a-In–Ga–Zn–O with cation ratio In:Ga:Zn = 3:1:1, In atom (bonded to 6 O; 3.57 Å from the defect) at an O vacancy holding one H (charge +1; as H on metal; the missing O was bonded to 1 In and 2 Ga; nearest metals Ga at 1.9 Å, Ga at 2.2 Å, In at 2.8 Å, In at 3.4 Å and In at 3.5 Å)
functional: r2SCAN
remark: not checked against measurements; a learned potential made the glass; without the cell's charged background, about 0.2 eV higher per unit of positive charge; with the core hole its sign may differ
initial-state In 1s binding-energy shift (relative to its element's mean in the defect-free film): 0.02 eV
initial-state In 1s binding-energy shift (relative to the same atom without the defect): 0.06 eV